PBEsol gives the (010) face of AlGa₂Sb₃ in Imm2 (6.5 Å thick) a surface energy of 0.57 J/m².

optB88-vdW gives the (100) face of ZrS₂ in Pca2₁ (12.8 Å thick) (remark: doubtful: it includes the strain energy of another functional's geometry) a surface energy of 1.17 J/m².

LDA predicts that the (010) surface of InGa2Al2As5 in Cm (4.1 Å film) has a surface energy of 0.68 J/m².

PBE+D3 predicts that the (110) face of elpasolite-type InAgCs₂F₆ (12.7 Å thick) (remark: doubtful: it includes the strain energy of another functional's geometry) has a surface energy of 0.51 J/m².

LDA gives the (110) face of V₂MgO₆ in C2/m (12.7 Å thick) a surface energy of 0.89 J/m².

PBE predicts that the (101) face of Co₂B in I4/mcm (4.8 Å thick) has a surface energy of 2.66 J/m².

PBEsol predicts that the (110) surface of FeCoB in Fmmm (5.3 Å film) has a surface energy of 3.03 J/m².

PBEsol gives the (100) surface of GeSiO4 in Pmn21 (5.6 Å film) (remark: doubtful) a surface energy of 1.15 J/m².

PBEsol predicts that the (110) face of chalcopyrite AlAgSe₂ (8.4 Å thick) has a surface energy of 0.39 J/m².

PBEsol predicts that the (111) surface of Rb2PtI6 in Fm-3m (12.9 Å film) has a surface energy of 0.07 J/m².

PET-OMat-S (machine-learned potential) predicts that the (010) face of β-LiAsSe₂ (8.1 Å thick) has a surface energy of 0.18 J/m².

PBEsol predicts that the (11-20) face of Al₂InP₃ in P3m1 (4.0 Å thick) has a surface energy of 0.70 J/m².

r2SCAN predicts that the (010) face of SiGe₂N₄ in P2₁/m (4.5 Å thick) has a surface energy of 2.61 J/m².

PET-MAD-S 1.6 (machine-learned potential) gives the (11-20) face of SnGe₄C in P3m1 (5.9 Å thick) a surface energy of 0.41 J/m².

r2SCAN gives the (010) face of CaLiN in Pnma (5.4 Å thick) a surface energy of 1.18 J/m².

PBE gives the (110) surface of CoAuZn2 in P4/mmm (6.6 Å film) a surface energy of 1.07 J/m².

SevenNet-l3i5 (machine-learned potential) gives the (11-20) surface of Ge2SiC in R3m (3.5 Å film) a surface energy of 0.83 J/m².

PBEsol gives the (11-20) face of Ga₅As₂Sb₃ in R3m (8.5 Å thick) (remark: doubtful: it includes the strain energy of another functional's geometry) a surface energy of 0.56 J/m².

rigid-ion Morse (force field) predicts that the (001) surface of SrZrO3 in Pnma (11.7 Å film) has a surface energy of 1.86 J/m².

PBEsol gives the (11-20) face of SnAlAu₂ in P-6m2 (8.2 Å thick) a surface energy of 0.89 J/m².

EAM (force field) gives the (110) face of PbAg in Pm-3m (7.8 Å thick) a surface energy of 0.57 J/m².

WC predicts that the (100) surface of NaZnSb in P4/nmm (11.0 Å film) has a surface energy of 0.51 J/m².

PBEsol gives the (010) face of ZrHf₂CN₂ in Imm2 (4.5 Å thick) a surface energy of 1.88 J/m².

PBEsol predicts that the (110) face of TiHfGe₂Si₂ in F222 (4.3 Å thick) has a surface energy of 1.45 J/m².